[PET-OMat-S (machine-learned potential)] molybdenum bismuth fluoride MoBiF₆ (space group R-3) (remark: doubtful: it relaxed to a cell whose proportions differ from the given one's by over 8%; without LO-TO splitting): highest phonon wavenumber at q = 0 (without LO–TO splitting) = 566 cm^-1
[GGA-PBEsol] Zr₂TiZn₃ intermetallic (space group P4/mmm) (remark: without LO-TO splitting): highest phonon wavenumber at q = 0 (without LO–TO splitting) = 234 cm^-1
[GGA-PBEsol] lanthanum nickel tin phosphide LaNi₂SnP (space group P4/nmm) (remark: without LO-TO splitting): highest phonon wavenumber at q = 0 (without LO–TO splitting) = 320 cm^-1
[GGA-PBEsol] Ni₅Al intermetallic (space group P-62m) (remark: without LO-TO splitting): highest phonon wavenumber at q = 0 (without LO–TO splitting) = 346 cm^-1
[GGA-PBEsol] Sc₃Pd₂Cu intermetallic (space group P-3m1) (remark: without LO-TO splitting): highest phonon wavenumber at q = 0 (without LO–TO splitting) = 243 cm^-1
[SevenNet-0 (machine-learned potential)] PtPdNi2 (space group R3m) (remark: without LO-TO splitting): highest phonon wavenumber at q = 0 (without LO–TO splitting) = 261 cm^-1
[EAM (force field)] Pd₃AuCu intermetallic (space group C2/c) (remark: without LO-TO splitting): highest phonon wavenumber at q = 0 (without LO–TO splitting) = 205 cm^-1
[rVV10] Mn₂GeBr₆ (space group C2/m) (remark: without LO-TO splitting): highest phonon wavenumber at q = 0 (without LO–TO splitting) = 193 cm^-1
[r²SCAN] FeNi₅ intermetallic (space group P4/mmm) (remark: without LO-TO splitting): highest phonon wavenumber at q = 0 (without LO–TO splitting) = 297 cm^-1
[r²SCAN] hafnium copper germanide Hf₂CuGe (space group P2₁/m) (remark: without LO-TO splitting): highest phonon wavenumber at q = 0 (without LO–TO splitting) = 256 cm^-1
[MACE-MPA-0 (machine-learned potential)] Co5Cu (space group P-6m2) (remark: without LO-TO splitting): highest phonon wavenumber at q = 0 (without LO–TO splitting) = 244 cm^-1
[r²SCAN] CrNbCN (space group R3m) (remark: without LO-TO splitting): highest phonon wavenumber at q = 0 (without LO–TO splitting) = 665 cm^-1